Computed values

r²SCAN+rVV10 run on a free-standing (001) film of 2 cation layers cut from polar orthorhombic (Pca21) HfO2, polar axis c, with 2 H2O taken up on each face per 26 Å² cell (remark: the same calculation in HSE06 missed its lab check; it may have no barrier to the lower form; sensitive to the arrangement of H; only metastable; the k-mesh can miss a band edge) finished: ionisation energy (from the bulk band edge, polarization's positive face) = 5.48 eV, ionisation energy (from the bulk band edge, polarization's negative face) = 5.87 eV